At the r²SCAN+rVV10 level, C19H17ClO2 (space group P-1) shows an average Bader volume per C atom of 9.5 Å3, an average Bader volume per H atom of 6.5 Å3, an average Bader volume per O atom of 16.1 Å3 and an average Bader volume per Cl atom of 30.4 Å3.
According to r2SCAN, Zr8Sn2C3N3 (space group P-3m1) has an average Bader volume per Zr atom of 12.9 Å3, an average Bader volume per Sn atom of 27.9 Å3, an average Bader volume per C atom of 14.4 Å3 and an average Bader volume per N atom of 12.9 Å3.